First-principles data

r²SCAN+rVV10 with HSE06 band edges run on HfSiO₄(100) (I4₁/amd)/MoSe₂(0001) (P6₃/mmc) heterointerface finished: VBO (HfSiO₄ relative to MoSe₂) = -3.66 eV, CBO (HfSiO₄ relative to MoSe₂) = 2.23 eV
r²SCAN+rVV10 run on Li(110) (Im3̄m)/Ti(101̄1) (P6₃/mmc) finished: separation work = 2.00 J/m^2, smallest cross-interface atomic separation = 2.80 Å, contact potential = -0.774 eV
r²SCAN+rVV10 run on Fm-3m K2PtCl6(100) on P42/mnm SnO2(100), fit 2 finished: separation work = 0.258 J/m^2, smallest cross-interface atomic separation = 2.59 Å, interface dipole = -0.993 eV
r²SCAN+rVV10 run on LaSn₃(111) (Pm3̄m)/Mg₂Ge(111) (Fm3̄m) (remark: this method failed a lab check: work of separation) finished: separation work = 0.852 J/m^2
r²SCAN+rVV10 with HSE06 band edges run on P63/mmc InGaO3(11-20) on F-43m ZnSe(110) finished: VBO (InGaO₃ relative to ZnSe) = -2.09 eV, CBO (InGaO₃ relative to ZnSe) = -1.14 eV
r²SCAN+rVV10 with HSE06 band edges run on Cm ScAl3N4(010) [wurtzite (11-20)] on I-42d CuInS2(103) finished: VBO (ScAl₃N₄ relative to CuInS₂) = -1.38 eV, CBO (ScAl₃N₄ relative to CuInS₂) = 2.47 eV
r²SCAN+rVV10 run on MoS₂(0001) (P6₃/mmc)/CaI₂(0001) (P3̄m1) finished: separation work = 0.204 J/m^2, smallest cross-interface atomic separation = 3.66 Å, interface dipole = 0.137 eV
r²SCAN+rVV10 run on InBO₃(101̄4) (R3̄c)/C(100) (Fd3̄m) finished: separation work = 1.88 J/m^2, smallest cross-interface atomic separation = 1.40 Å, interface dipole = -0.517 eV
r²SCAN+rVV10 run on CdTe(110) (F4̄3m)/InGaO₃(101̄2) (P6₃/mmc) finished: separation work = 0.626 J/m^2, smallest cross-interface atomic separation = 2.18 Å, interface dipole = -0.792 eV
r²SCAN+rVV10 run on Ga₇Te₁₀(011̄2) (R32)/InP(110) (F4̄3m) finished: separation work = 0.643 J/m^2, smallest cross-interface atomic separation = 2.31 Å, interface dipole = 0.134 eV
r²SCAN+rVV10 run on P63mc AlN(0001)A on Imma Zn2SnO4(101) [spinel (111)] finished: separation work = 4.61 J/m^2, smallest cross-interface atomic separation = 1.80 Å, interface dipole = -0.257 eV
r2SCAN run on (112̄2) Zr₁₀Ga₃Sb₃ surface (P6̄2m, hexagonal) finished: E_surf = 1.62 J/m^2
rev-vdW-DF2 run on Ge3AsP2 (C2/m) finished: crystallographic density Dx = 4.45 g/cm³, E_hull (compound itself excluded from the hull) = 6 meV/atom
r²SCAN with HSE06 band edges run on film of Pb on CdS(0001) (remark: this method failed a lab check: a barrier's change between two contacts on one III–V crystal; this method failed a lab check: a barrier's change between two nitrides or other such compounds on Si or Ge) finished: n-type Schottky barrier height = 0.0616 eV, p-type Schottky barrier height = 2.10 eV; vs expt.: Pb on CdS: Schottky barrier for electrons 0.59 eV (300 K, n-type; average where reported values spread)
r²SCAN+rVV10 with HSE06 band edges run on PtSSe/Mo₀.₇₅W₀.₂₅Te₂ heterobilayer (remark: this method failed a lab check: barrier for holes) finished: VBO (Mo₀.₇₅W₀.₂₅Te₂ relative to PtSSe) = 0.986 eV
r²SCAN+rVV10 with HSE06 band edges run on NbP(101) (I4₁md) contact on InGaAs₂(100) (P4̄m2) [zincblende (110)] (remark: this method failed a lab check: a barrier's change between two metals on one substrate) finished: n-type Schottky barrier height = 0.0608 eV, p-type Schottky barrier height = 0.498 eV